Simulation summary

## Ba-Ca-Zn-Sn compound BaCa2Zn2Sn2 (space group R-3m, #166)
DFT-r2SCAN results
average Ba Bader charge: 1.28 e
average Ca Bader charge: 1.26 e
average Zn Bader charge: -0.52 e
average Sn Bader charge: -1.37 e

## Ba-Rh-Sn compound Ba3RhSn3 (space group C2/m, #12)
DFT-r2SCAN results
density of states at the Fermi level with spin-orbit coupling: 0.43 per eV per atom